First-principles data

| Formula | Symmetry | Case | Method | Remark | Electron affinity [eV] | measured |
|---|---|---|---|---|---|---|
| wurtzite GaP | P63mc | (11-20) surface, 5.8 Å film | HSE06@PBE | - | 4.31 | GaP (F-43m): electron affinity = 4 eV (300 K) |
| 1T-HfSe2 | P-3m1 | sheet, 4 layers | PBE+D3(BJ) | - | 5.08 | - |
| Zn3STe2 | P3m1 | (11-20) surface, 8.3 Å film | rSCAN | - | 3.40 | - |
| (110) tetragonal zircon BiVO4 surface | - | 5.2 Å thick | PW91 | - | 4.51 | - |
| (110) orthorhombic SnSSe surface | Imma | 10.6 Å thick | LAK | - | 5.04 | - |
| (10-10) trigonal Cu2InAlO4 surface | P-3m1 | 13.3 Å thick | DFT (r2SCAN) | - | 4.19 | - |
| MgZn3O4 | Amm2 | (010) surface, 7.9 Å film | WC | - | 5.85 | - |
| 1T-PtSe2 | - | two-dimensional (2D) nanosheet, 1 layer thick | optB88-vdW | - | 4.61 | - |
| ZrSSe | P3m1 | sheet, 2 layers | r²SCAN+D3(BJ) | doubtful | 5.13 | - |
| (100) monoclinic PdPtS2 surface | P2/m | 15.3 Å thick | HSEsol | doubtful: the step to a band edge, which was taken from another method's bands, may not hold here | 5.17 | - |
| Ga2TeSe | Cm | sheet, 2 layers | DFT (LDA) | doubtful | 3.90 | - |
| rhombohedral InSbSeTe2 | R3m | two-dimensional (2D) nanosheet, 1 layer thick | DFT (LDA) | doubtful | 3.75 | - |
| (11-20) trigonal ordered Na1.5Li1.5Sb surface | P3m1 | 5.1 Å thick | PBE+D3 | - | 1.99 | - |
| MoO3-II | P2_1/m | two-dimensional (2D) nanosheet, 1 layer thick | HSEsol | - | 6.48 | MoO3 (Pnma): electron affinity = 6.4 eV |
| (100) monoclinic ordered PbSe0.6Te0.4 surface | C2/m | 12.7 Å thick | rSCAN | - | 3.86 | - |
| (100) tetragonal Sr2ZrTiO6 surface | I4/m | 11.2 Å thick | DFT-PBEsol | - | 3.16 | - |
| (110) chalcopyrite MgSiN2 surface | - | 8.1 Å thick | AM05 | doubtful | 3.38 | - |
| monoclinic W2MoS5Se | Cm | two-dimensional (2D) nanosheet, 1 layer thick | r²SCAN+D3(BJ) | doubtful | 3.89 | - |
| monoclinic AlCl3 | C2/m | two-dimensional (2D) nanosheet, 3 monolayers | optB88-vdW | - | 2.91 | - |
| Ga3PAsSb | P3m1 | (11-20) surface, 6.2 Å film | DFT-PBE | - | 4.64 | - |
| (100) orthorhombic ordered Ga0.5Al0.5As surface | Pmn2_1 | 6.1 Å thick | HSE06@PBE | - | 4.66 | - |
| (001) monoclinic ordered Ge0.4Si0.6 surface | C2/m | film thickness: 5.3 Å, termination: H | DFT (LDA) | - | 2.96 | - |
| rhombohedral Bi2Te3 | R-3m | two-dimensional (2D) nanosheet, 3 monolayers | DFT (LDA) | - | 4.80 | Bi2Te3 (R-3m): electron affinity = 5.2 eV |
| (0001) hexagonal-diamond Ge surface | P6_3/mmc | film thickness: 13.2 Å, termination: H | rSCAN | - | 4.02 | - |
| (100) tetragonal ZrO2 surface | - | 8.9 Å thick | DFT (LDA) | - | 2.37 | ZrO2 (phase not stated): electron affinity = 2.4 eV |
| WMoTe4 | C2/m | sheet, 2 layers | DFT (LDA) | - | 4.03 | - |
| (11-20) wurtzite AlSb surface | - | 6.5 Å thick | WC | - | 4.40 | AlSb (zincblende, F-43m): electron affinity = 3.64 eV (298 K) |
| SnGe | F-43m | (110) surface, 4.4 Å film, hydrogen-capped | DFT-PBE | - | 3.54 | - |
| orthorhombic BN | Fmm2 | two-dimensional (2D) nanosheet, 1 layer thick | DFT-PBE | - | 1.16 | BN (cubic, F-43m): electron affinity = -0.3 eV |
| (100) orthorhombic In2AlN3 surface | Cmc2_1 | 5.1 Å thick | DFT-PBEsol | - | 4.50 | - |
| HgSe | - | thin film exposing the (110) face, approx. thickness 9 Å, Te instead of the outermost Se | DFT (LDA) | - | 4.42 | - |
| (001) orthorhombic CaCl2 surface | Pnnm | 8.2 Å thick | rSCAN | - | 1.70 | - |